First-principles data

TiI adsorbed on the Si-terminated C54-TiSi2(111) surface precovered with 8.8 Si atoms/nm², 1.36 nm² cell
functional: rev-vdW-DF2
shortest Ti–Si bond length between adsorbate and surface: 2.45 Å
shortest Ti(adsorbate)–Ti(surface) bond length: 3.18 Å
d(Ti–I) in the adsorbate: 2.59 Å